Calculated properties

Within HSE06 on r²SCAN geometries, an O atom (bonded to 1 In, 1 Ga and 2 Zn; 3.90 Å from the defect) at interstitial H (charge -1; as H on metal; nearest metals Zn at 1.7 Å, Zn at 1.8 Å, Ga at 3.0 Å, Ga at 3.0 Å and Zn at 3.2 Å) in amorphous InGaZnO4 (remark: such values missed their lab check; a learned potential made the glass; usually not the lowest form at this charge; the sign means little, as η is near 1) is found to have a ¹⁷O NMR quadrupolar coupling parameter C_Q of -1.53 MHz.